r2SCAN+U run on rhombohedral Ba2 Co1 La2 O12 Te2 in R-3 finished: phonon contribution to the Helmholtz free energy (T = 50 K) = 60 meV atom⁻¹, phonon contribution to the Helmholtz free energy (T = 100 K) = 57 meV atom⁻¹, phonon contribution to the Helmholtz free energy (T = 200 K) = 46 meV atom⁻¹, phonon contribution to the Helmholtz free energy (T = 298 K) = 26 meV atom⁻¹, phonon contribution to the Helmholtz free energy (T = 600 K) = -71 meV atom⁻¹, phonon contribution to the Helmholtz free energy (T = 1000 K) = -257 meV atom⁻¹
r2SCAN meta-GGA run on YCo4B4 in P42/nmc finished: phonon contribution to the Helmholtz free energy (T = 50 K) = 66 meV atom⁻¹, phonon contribution to the Helmholtz free energy (T = 100 K) = 65 meV atom⁻¹, phonon contribution to the Helmholtz free energy (T = 200 K) = 57 meV atom⁻¹, phonon contribution to the Helmholtz free energy (T = 298 K) = 41 meV atom⁻¹, phonon contribution to the Helmholtz free energy (T = 600 K) = -43 meV atom⁻¹, phonon contribution to the Helmholtz free energy (T = 1000 K) = -209 meV atom⁻¹
r2SCAN+U run on NiGa2GeO6 in C2/c finished: phonon contribution to the Helmholtz free energy (T = 50 K) = 75 meV atom⁻¹, phonon contribution to the Helmholtz free energy (T = 100 K) = 74 meV atom⁻¹, phonon contribution to the Helmholtz free energy (T = 200 K) = 67 meV atom⁻¹, phonon contribution to the Helmholtz free energy (T = 298 K) = 53 meV atom⁻¹, phonon contribution to the Helmholtz free energy (T = 600 K) = -22 meV atom⁻¹, phonon contribution to the Helmholtz free energy (T = 1000 K) = -177 meV atom⁻¹
r2SCAN meta-GGA run on trigonal Ga3 Ni2 in P-3m1 finished: phonon contribution to the Helmholtz free energy (T = 50 K) = 33 meV atom⁻¹, phonon contribution to the Helmholtz free energy (T = 100 K) = 30 meV atom⁻¹, phonon contribution to the Helmholtz free energy (T = 200 K) = 13 meV atom⁻¹, phonon contribution to the Helmholtz free energy (T = 298 K) = -15 meV atom⁻¹, phonon contribution to the Helmholtz free energy (T = 600 K) = -142 meV atom⁻¹, phonon contribution to the Helmholtz free energy (T = 1000 K) = -371 meV atom⁻¹
r2SCAN+rVV10 run on cubic As3 In4 Sb1 in P-43m finished: phonon contribution to the Helmholtz free energy (T = 50 K) = 24 meV atom⁻¹, phonon contribution to the Helmholtz free energy (T = 100 K) = 18 meV atom⁻¹, phonon contribution to the Helmholtz free energy (T = 200 K) = -7 meV atom⁻¹, phonon contribution to the Helmholtz free energy (T = 298 K) = -43 meV atom⁻¹, phonon contribution to the Helmholtz free energy (T = 600 K) = -197 meV atom⁻¹, phonon contribution to the Helmholtz free energy (T = 1000 K) = -461 meV atom⁻¹
r2SCAN meta-GGA run on wurtz-stannite Li₂CdSiS₄ finished: phonon contribution to the Helmholtz free energy (T = 50 K) = 50 meV atom⁻¹, phonon contribution to the Helmholtz free energy (T = 100 K) = 47 meV atom⁻¹, phonon contribution to the Helmholtz free energy (T = 200 K) = 33 meV atom⁻¹, phonon contribution to the Helmholtz free energy (T = 298 K) = 11 meV atom⁻¹, phonon contribution to the Helmholtz free energy (T = 600 K) = -96 meV atom⁻¹, phonon contribution to the Helmholtz free energy (T = 1000 K) = -296 meV atom⁻¹
r2SCAN meta-GGA run on rhombohedral Li16 N8 O1 Ta2 in R-3 finished: phonon contribution to the Helmholtz free energy (T = 50 K) = 79 meV atom⁻¹, phonon contribution to the Helmholtz free energy (T = 100 K) = 78 meV atom⁻¹, phonon contribution to the Helmholtz free energy (T = 200 K) = 73 meV atom⁻¹, phonon contribution to the Helmholtz free energy (T = 298 K) = 62 meV atom⁻¹, phonon contribution to the Helmholtz free energy (T = 600 K) = -7 meV atom⁻¹, phonon contribution to the Helmholtz free energy (T = 1000 K) = -152 meV atom⁻¹
r2SCAN meta-GGA run on Zr2Ru3Sb2 in R3m finished: phonon contribution to the Helmholtz free energy (T = 50 K) = 32 meV atom⁻¹, phonon contribution to the Helmholtz free energy (T = 100 K) = 29 meV atom⁻¹, phonon contribution to the Helmholtz free energy (T = 200 K) = 12 meV atom⁻¹, phonon contribution to the Helmholtz free energy (T = 298 K) = -16 meV atom⁻¹, phonon contribution to the Helmholtz free energy (T = 600 K) = -143 meV atom⁻¹, phonon contribution to the Helmholtz free energy (T = 1000 K) = -372 meV atom⁻¹